Formula & Symmetry & Case & Theory & Theoretical band gap [eV] \\
\hline
Ga1 Mo1 O4(110) surface & I41md & 9.2 Å film & PBEsol & 0.00 \\
NiAg5Au2In16 & I222 & - & HSE06 & 0.00 \\
Ag1 Ca1 Sr1(110) surface & I4mm & 10.7 Å film & optPBE-vdW & 0.00 \\
TiBi4 & C2/c & (001) surface, 9.0 Å film & HISS & 0.00 \\
N2 S1 Te2 Y4(010) surface & C2/m & 7.9 Å film & HSE06 & 2.21 \\
Ga1 Mg1 Pd2 Sr1(100) surface & I-4m2 & 6.3 Å film & HISS+SOC & 0.00 \\
Cl3 Li1 Zn1 & Cmc21 & freestanding sheet, 2 layers & rVV10 & 4.14 \\
Ba1 Ga3 Pt1(100) surface & I4mm & 6.7 Å film & optB88-vdW & 0.00 \\